Formula; Symmetry; System; Functional; Remark; Result; experiment
spinel MgRh2O4; -; temperature: 300; DFT-r2SCAN; -; "largest eigenvalue of κ_lat (r2SCAN, phonon BTE, T = 300 K) 55.74 W m⁻¹ K⁻¹; directionally averaged lattice thermal conductivity κ_l at 300 K for a monoisotopic composition (Peierls–Boltzmann equation, r2SCAN) 56.30 W m⁻¹ K⁻¹; Γ_4ph/Γ_total of heat-carrying phonons at 300 K (r2SCAN, BTE) 2.6 %; κ-weighted median phonon MFP (r2SCAN, BTE, 300 K) 206.5 nm; lattice thermal conductivity κ_a at 300 K from r2SCAN BTE calculations 55.74 W m⁻¹ K⁻¹; BTE-calculated b-direction phonon thermal conductivity κ_ph at 300 K in r2SCAN 55.74 W m⁻¹ K⁻¹"; -
Tl2MgSnTe4; I-42m; temperature: 300; r2SCAN+rVV10; -; "largest eigenvalue of κ_lat (r2SCAN, phonon BTE, T = 300 K) 0.57 W m⁻¹ K⁻¹; directionally averaged lattice thermal conductivity κ_l at 300 K for a monoisotopic composition (Peierls–Boltzmann equation, r2SCAN) 0.38 W m⁻¹ K⁻¹; Γ_4ph/Γ_total of heat-carrying phonons at 300 K (r2SCAN, BTE) 29.5 %; κ-weighted median phonon MFP (r2SCAN, BTE, 300 K) 4.5 nm; lattice thermal conductivity κ_a at 300 K from r2SCAN BTE calculations 0.27 W m⁻¹ K⁻¹; BTE-calculated b-direction phonon thermal conductivity κ_ph at 300 K in r2SCAN 0.27 W m⁻¹ K⁻¹"; -
Y3GaTe6; No. 36; temperature: 300; DFT-r2SCAN; -; "largest eigenvalue of κ_lat (r2SCAN, phonon BTE, T = 300 K) 1.60 W m⁻¹ K⁻¹; directionally averaged lattice thermal conductivity κ_l at 300 K for a monoisotopic composition (Peierls–Boltzmann equation, r2SCAN) 1.47 W m⁻¹ K⁻¹; Γ_4ph/Γ_total of heat-carrying phonons at 300 K (r2SCAN, BTE) 5.1 %; κ-weighted median phonon MFP (r2SCAN, BTE, 300 K) 37.5 nm; lattice thermal conductivity κ_a at 300 K from r2SCAN BTE calculations 1.60 W m⁻¹ K⁻¹; BTE-calculated b-direction phonon thermal conductivity κ_ph at 300 K in r2SCAN 1.24 W m⁻¹ K⁻¹"; -
K2CuAl3Te6; No. 15; temperature: 300; DFT-r2SCAN; -; "largest eigenvalue of κ_lat (r2SCAN, phonon BTE, T = 300 K) 0.43 W m⁻¹ K⁻¹; directionally averaged lattice thermal conductivity κ_l at 300 K for a monoisotopic composition (Peierls–Boltzmann equation, r2SCAN) 0.35 W m⁻¹ K⁻¹; Γ_4ph/Γ_total of heat-carrying phonons at 300 K (r2SCAN, BTE) 26.5 %; κ-weighted median phonon MFP (r2SCAN, BTE, 300 K) 1.4 nm; lattice thermal conductivity κ_a at 300 K from r2SCAN BTE calculations 0.43 W m⁻¹ K⁻¹; BTE-calculated b-direction phonon thermal conductivity κ_ph at 300 K in r2SCAN 0.40 W m⁻¹ K⁻¹"; -
PKU-5 (Al4B6O15); -; temperature: 300; DFT-r2SCAN; -; "largest eigenvalue of κ_lat (r2SCAN, phonon BTE, T = 300 K) 23.15 W m⁻¹ K⁻¹; directionally averaged lattice thermal conductivity κ_l at 300 K for a monoisotopic composition (Peierls–Boltzmann equation, r2SCAN) 15.02 W m⁻¹ K⁻¹; Γ_4ph/Γ_total of heat-carrying phonons at 300 K (r2SCAN, BTE) 4.5 %; κ-weighted median phonon MFP (r2SCAN, BTE, 300 K) 78.6 nm; lattice thermal conductivity κ_a at 300 K from r2SCAN BTE calculations 10.85 W m⁻¹ K⁻¹; BTE-calculated b-direction phonon thermal conductivity κ_ph at 300 K in r2SCAN 10.85 W m⁻¹ K⁻¹"; -
Cs2ZnTe2; Ibam; temperature: 300; DFT-r2SCAN; -; "largest eigenvalue of κ_lat (r2SCAN, phonon BTE, T = 300 K) 1.22 W m⁻¹ K⁻¹; directionally averaged lattice thermal conductivity κ_l at 300 K for a monoisotopic composition (Peierls–Boltzmann equation, r2SCAN) 0.72 W m⁻¹ K⁻¹; Γ_4ph/Γ_total of heat-carrying phonons at 300 K (r2SCAN, BTE) 10.1 %; κ-weighted median phonon MFP (r2SCAN, BTE, 300 K) 18.3 nm; lattice thermal conductivity κ_a at 300 K from r2SCAN BTE calculations 0.54 W m⁻¹ K⁻¹; BTE-calculated b-direction phonon thermal conductivity κ_ph at 300 K in r2SCAN 0.40 W m⁻¹ K⁻¹"; -
MgSnP2; No. 115; temperature: 300; DFT-r2SCAN; -; "largest eigenvalue of κ_lat (r2SCAN, phonon BTE, T = 300 K) 31.03 W m⁻¹ K⁻¹; directionally averaged lattice thermal conductivity κ_l at 300 K for a monoisotopic composition (Peierls–Boltzmann equation, r2SCAN) 30.25 W m⁻¹ K⁻¹; Γ_4ph/Γ_total of heat-carrying phonons at 300 K (r2SCAN, BTE) 8.5 %; κ-weighted median phonon MFP (r2SCAN, BTE, 300 K) 200.5 nm; lattice thermal conductivity κ_a at 300 K from r2SCAN BTE calculations 31.03 W m⁻¹ K⁻¹; BTE-calculated b-direction phonon thermal conductivity κ_ph at 300 K in r2SCAN 31.03 W m⁻¹ K⁻¹"; -
SrPb3Dy2Ta2O12; P21; temperature: 300; DFT-r2SCAN; -; "largest eigenvalue of κ_lat (r2SCAN, phonon BTE, T = 300 K) 1.39 W m⁻¹ K⁻¹; directionally averaged lattice thermal conductivity κ_l at 300 K for a monoisotopic composition (Peierls–Boltzmann equation, r2SCAN) 1.27 W m⁻¹ K⁻¹; Γ_4ph/Γ_total of heat-carrying phonons at 300 K (r2SCAN, BTE) 13.7 %; κ-weighted median phonon MFP (r2SCAN, BTE, 300 K) 24.9 nm; lattice thermal conductivity κ_a at 300 K from r2SCAN BTE calculations 1.32 W m⁻¹ K⁻¹; BTE-calculated b-direction phonon thermal conductivity κ_ph at 300 K in r2SCAN 1.19 W m⁻¹ K⁻¹"; -
cubic AlN; No. 216; temperature: 300, grain: 20; DFT-r2SCAN; -; "largest eigenvalue of κ_lat (r2SCAN, phonon BTE, T = 300 K) 312.67 W m⁻¹ K⁻¹; directionally averaged lattice thermal conductivity κ_l at 300 K for a monoisotopic composition (Peierls–Boltzmann equation, r2SCAN) 313.00 W m⁻¹ K⁻¹; Γ_4ph/Γ_total of heat-carrying phonons at 300 K (r2SCAN, BTE) 2.0 %; κ-weighted median phonon MFP (r2SCAN, BTE, 300 K) 169.9 nm; lattice thermal conductivity κ_a at 300 K from r2SCAN BTE calculations 312.67 W m⁻¹ K⁻¹; BTE-calculated b-direction phonon thermal conductivity κ_ph at 300 K in r2SCAN 312.67 W m⁻¹ K⁻¹"; AlN (phase not stated): thermal conductivity 266 W/(m K) (ceramic, 293 K, sintered 96 h at 1900 C with Y2O3, grain boundary phase eliminated, 0.04 wt% O, laser flash)
CuAu2TaTe4; No. 111; temperature: 300; DFT-r2SCAN; -; "largest eigenvalue of κ_lat (r2SCAN, phonon BTE, T = 300 K) 2.33 W m⁻¹ K⁻¹; directionally averaged lattice thermal conductivity κ_l at 300 K for a monoisotopic composition (Peierls–Boltzmann equation, r2SCAN) 2.22 W m⁻¹ K⁻¹; Γ_4ph/Γ_total of heat-carrying phonons at 300 K (r2SCAN, BTE) 13.0 %; κ-weighted median phonon MFP (r2SCAN, BTE, 300 K) 137.7 nm; lattice thermal conductivity κ_a at 300 K from r2SCAN BTE calculations 2.16 W m⁻¹ K⁻¹; BTE-calculated b-direction phonon thermal conductivity κ_ph at 300 K in r2SCAN 2.16 W m⁻¹ K⁻¹"; -
AlSi2C2N; P3m1; temperature: 300, grain: 20; r2SCAN+rVV10; -; "largest eigenvalue of κ_lat (r2SCAN, phonon BTE, T = 300 K) 291.24 W m⁻¹ K⁻¹; directionally averaged lattice thermal conductivity κ_l at 300 K for a monoisotopic composition (Peierls–Boltzmann equation, r2SCAN) 281.33 W m⁻¹ K⁻¹; Γ_4ph/Γ_total of heat-carrying phonons at 300 K (r2SCAN, BTE) 1.3 %; κ-weighted median phonon MFP (r2SCAN, BTE, 300 K) 251.5 nm; lattice thermal conductivity κ_a at 300 K from r2SCAN BTE calculations 291.24 W m⁻¹ K⁻¹; BTE-calculated b-direction phonon thermal conductivity κ_ph at 300 K in r2SCAN 291.24 W m⁻¹ K⁻¹"; -
MgPt3O6; No. 65; temperature: 300; DFT-r2SCAN; -; "largest eigenvalue of κ_lat (r2SCAN, phonon BTE, T = 300 K) 37.49 W m⁻¹ K⁻¹; directionally averaged lattice thermal conductivity κ_l at 300 K for a monoisotopic composition (Peierls–Boltzmann equation, r2SCAN) 30.36 W m⁻¹ K⁻¹; Γ_4ph/Γ_total of heat-carrying phonons at 300 K (r2SCAN, BTE) 7.0 %; κ-weighted median phonon MFP (r2SCAN, BTE, 300 K) 108.7 nm; lattice thermal conductivity κ_a at 300 K from r2SCAN BTE calculations 30.47 W m⁻¹ K⁻¹; BTE-calculated b-direction phonon thermal conductivity κ_ph at 300 K in r2SCAN 22.00 W m⁻¹ K⁻¹"; -
Ag2ZnPtO4; No. 10; temperature: 300, grain: 50; DFT-r2SCAN; -; "largest eigenvalue of κ_lat (r2SCAN, phonon BTE, T = 300 K) 16.63 W m⁻¹ K⁻¹; directionally averaged lattice thermal conductivity κ_l at 300 K for a monoisotopic composition (Peierls–Boltzmann equation, r2SCAN) 13.09 W m⁻¹ K⁻¹; Γ_4ph/Γ_total of heat-carrying phonons at 300 K (r2SCAN, BTE) 20.7 %; κ-weighted median phonon MFP (r2SCAN, BTE, 300 K) 58.4 nm; lattice thermal conductivity κ_a at 300 K from r2SCAN BTE calculations 6.86 W m⁻¹ K⁻¹; BTE-calculated b-direction phonon thermal conductivity κ_ph at 300 K in r2SCAN 15.24 W m⁻¹ K⁻¹"; -
CsHgAlSe3; No. 15; temperature: 300; DFT-r2SCAN; -; "largest eigenvalue of κ_lat (r2SCAN, phonon BTE, T = 300 K) 0.60 W m⁻¹ K⁻¹; directionally averaged lattice thermal conductivity κ_l at 300 K for a monoisotopic composition (Peierls–Boltzmann equation, r2SCAN) 0.41 W m⁻¹ K⁻¹; Γ_4ph/Γ_total of heat-carrying phonons at 300 K (r2SCAN, BTE) 19.0 %; κ-weighted median phonon MFP (r2SCAN, BTE, 300 K) 7.2 nm; lattice thermal conductivity κ_a at 300 K from r2SCAN BTE calculations 0.48 W m⁻¹ K⁻¹; BTE-calculated b-direction phonon thermal conductivity κ_ph at 300 K in r2SCAN 0.30 W m⁻¹ K⁻¹"; -
NaVW2S6; No. 193; temperature: 300; r2SCAN+rVV10; -; "largest eigenvalue of κ_lat (r2SCAN, phonon BTE, T = 300 K) 14.79 W m⁻¹ K⁻¹; directionally averaged lattice thermal conductivity κ_l at 300 K for a monoisotopic composition (Peierls–Boltzmann equation, r2SCAN) 10.25 W m⁻¹ K⁻¹; Γ_4ph/Γ_total of heat-carrying phonons at 300 K (r2SCAN, BTE) 8.6 %; κ-weighted median phonon MFP (r2SCAN, BTE, 300 K) 65.1 nm; lattice thermal conductivity κ_a at 300 K from r2SCAN BTE calculations 14.79 W m⁻¹ K⁻¹; BTE-calculated b-direction phonon thermal conductivity κ_ph at 300 K in r2SCAN 14.79 W m⁻¹ K⁻¹"; -
MgAl2SiN4; No. 31; temperature: 300; r2SCAN+rVV10; -; "largest eigenvalue of κ_lat (r2SCAN, phonon BTE, T = 300 K) 109.91 W m⁻¹ K⁻¹; directionally averaged lattice thermal conductivity κ_l at 300 K for a monoisotopic composition (Peierls–Boltzmann equation, r2SCAN) 110.51 W m⁻¹ K⁻¹; Γ_4ph/Γ_total of heat-carrying phonons at 300 K (r2SCAN, BTE) 1.9 %; κ-weighted median phonon MFP (r2SCAN, BTE, 300 K) 269.8 nm; lattice thermal conductivity κ_a at 300 K from r2SCAN BTE calculations 105.50 W m⁻¹ K⁻¹; BTE-calculated b-direction phonon thermal conductivity κ_ph at 300 K in r2SCAN 101.67 W m⁻¹ K⁻¹"; -
Y8Pt8O27; C2; temperature: 300, grain: 50; DFT-r2SCAN; -; "largest eigenvalue of κ_lat (r2SCAN, phonon BTE, T = 300 K) 15.32 W m⁻¹ K⁻¹; directionally averaged lattice thermal conductivity κ_l at 300 K for a monoisotopic composition (Peierls–Boltzmann equation, r2SCAN) 14.47 W m⁻¹ K⁻¹; Γ_4ph/Γ_total of heat-carrying phonons at 300 K (r2SCAN, BTE) 3.3 %; κ-weighted median phonon MFP (r2SCAN, BTE, 300 K) 237.1 nm; lattice thermal conductivity κ_a at 300 K from r2SCAN BTE calculations 14.23 W m⁻¹ K⁻¹; BTE-calculated b-direction phonon thermal conductivity κ_ph at 300 K in r2SCAN 15.12 W m⁻¹ K⁻¹"; -
ZrSnO4; No. 65; temperature: 300, grain: 20; DFT-r2SCAN; -; "largest eigenvalue of κ_lat (r2SCAN, phonon BTE, T = 300 K) 39.37 W m⁻¹ K⁻¹; directionally averaged lattice thermal conductivity κ_l at 300 K for a monoisotopic composition (Peierls–Boltzmann equation, r2SCAN) 30.34 W m⁻¹ K⁻¹; Γ_4ph/Γ_total of heat-carrying phonons at 300 K (r2SCAN, BTE) 3.7 %; κ-weighted median phonon MFP (r2SCAN, BTE, 300 K) 63.7 nm; lattice thermal conductivity κ_a at 300 K from r2SCAN BTE calculations 25.39 W m⁻¹ K⁻¹; BTE-calculated b-direction phonon thermal conductivity κ_ph at 300 K in r2SCAN 23.72 W m⁻¹ K⁻¹"; -
TiVO3; No. 148; temperature: 300; DFT-r2SCAN; without scattering by spins; "largest eigenvalue of κ_lat (r2SCAN, phonon BTE, T = 300 K) 16.74 W m⁻¹ K⁻¹; directionally averaged lattice thermal conductivity κ_l at 300 K for a monoisotopic composition (Peierls–Boltzmann equation, r2SCAN) 14.92 W m⁻¹ K⁻¹; lattice thermal conductivity κ_a at 300 K from r2SCAN BTE calculations 13.91 W m⁻¹ K⁻¹; BTE-calculated b-direction phonon thermal conductivity κ_ph at 300 K in r2SCAN 13.91 W m⁻¹ K⁻¹; κ_ph ∥ c (300 K, BTE, r2SCAN) 16.74 W m⁻¹ K⁻¹"; -
Ag2ZnSiTe4; No. 121; temperature: 300; DFT-r2SCAN; -; "largest eigenvalue of κ_lat (r2SCAN, phonon BTE, T = 300 K) 1.53 W m⁻¹ K⁻¹; directionally averaged lattice thermal conductivity κ_l at 300 K for a monoisotopic composition (Peierls–Boltzmann equation, r2SCAN) 1.40 W m⁻¹ K⁻¹; Γ_4ph/Γ_total of heat-carrying phonons at 300 K (r2SCAN, BTE) 21.1 %; κ-weighted median phonon MFP (r2SCAN, BTE, 300 K) 30.4 nm; lattice thermal conductivity κ_a at 300 K from r2SCAN BTE calculations 1.53 W m⁻¹ K⁻¹; BTE-calculated b-direction phonon thermal conductivity κ_ph at 300 K in r2SCAN 1.53 W m⁻¹ K⁻¹"; -
Cu2In2Te3I2; C2; temperature: 300; r2SCAN+rVV10; -; "largest eigenvalue of κ_lat (r2SCAN, phonon BTE, T = 300 K) 2.33 W m⁻¹ K⁻¹; directionally averaged lattice thermal conductivity κ_l at 300 K for a monoisotopic composition (Peierls–Boltzmann equation, r2SCAN) 2.00 W m⁻¹ K⁻¹; Γ_4ph/Γ_total of heat-carrying phonons at 300 K (r2SCAN, BTE) 13.0 %; κ-weighted median phonon MFP (r2SCAN, BTE, 300 K) 66.6 nm; lattice thermal conductivity κ_a at 300 K from r2SCAN BTE calculations 2.18 W m⁻¹ K⁻¹; BTE-calculated b-direction phonon thermal conductivity κ_ph at 300 K in r2SCAN 1.74 W m⁻¹ K⁻¹"; -
zinc-blende MgS; -; temperature: 300; r2SCAN+rVV10; -; "largest eigenvalue of κ_lat (r2SCAN, phonon BTE, T = 300 K) 42.00 W m⁻¹ K⁻¹; directionally averaged lattice thermal conductivity κ_l at 300 K for a monoisotopic composition (Peierls–Boltzmann equation, r2SCAN) 44.37 W m⁻¹ K⁻¹; Γ_4ph/Γ_total of heat-carrying phonons at 300 K (r2SCAN, BTE) 11.9 %; κ-weighted median phonon MFP (r2SCAN, BTE, 300 K) 61.9 nm; lattice thermal conductivity κ_a at 300 K from r2SCAN BTE calculations 42.00 W m⁻¹ K⁻¹; BTE-calculated b-direction phonon thermal conductivity κ_ph at 300 K in r2SCAN 42.00 W m⁻¹ K⁻¹"; -
Al2SnO5; No. 8; temperature: 300, grain: 1; DFT-r2SCAN; -; "largest eigenvalue of κ_lat (r2SCAN, phonon BTE, T = 300 K) 38.78 W m⁻¹ K⁻¹; directionally averaged lattice thermal conductivity κ_l at 300 K for a monoisotopic composition (Peierls–Boltzmann equation, r2SCAN) 24.09 W m⁻¹ K⁻¹; Γ_4ph/Γ_total of heat-carrying phonons at 300 K (r2SCAN, BTE) 4.5 %; κ-weighted median phonon MFP (r2SCAN, BTE, 300 K) 67.1 nm; lattice thermal conductivity κ_a at 300 K from r2SCAN BTE calculations 14.58 W m⁻¹ K⁻¹; BTE-calculated b-direction phonon thermal conductivity κ_ph at 300 K in r2SCAN 38.78 W m⁻¹ K⁻¹"; -
Ga4SnO8; No. 12; -; DFT-r2SCAN; -; largest eigenvalue of κ_lat (r2SCAN, phonon BTE, T = 300 K) 20.32 W m⁻¹ K⁻¹; -